Simulation summary

r2SCAN meta-GGA run on Sc₂Zr₂BiSb in I4mm, No. 107 finished: unscreened plasma energy of free electrons = 3.32 eV, least unscreened plasma energy over polarisations = 2.43 eV, lowest plasmon = 16.10 eV, sunlight absorbed by an opaque piece = 49 %, daylight through a 10 nm film = 37 %, width of hyperbolic range = 0.00 eV
r2SCAN meta-GGA run on Y5RhPd4 in P4/mmm finished: unscreened plasma energy of free electrons = 5.59 eV, least unscreened plasma energy over polarisations = 4.77 eV, lowest plasmon = 11.14 eV, plasmonic quality −ε1/ε2 at 633 nm = 0.62, sunlight absorbed by an opaque piece = 39 %, daylight through a 10 nm film = 47 %